Simulation summary

## LiB3O5 (C2)
evGW0 from PBE results
minimum direct band gap (evGW0): 11.03 eV
observed: LiB3O5 (Pna21): band gap = 7.75 eV (298 K, direct)